DFT results

crystal & symmetry & theory & softest optical mode frequency at q = 0 (negative if unstable) [cm^-1] \\
\hline
Zr$_2$ZnN & R$\bar{3}$m & PET-OMat-S (machine-learned potential) & 118.2 \\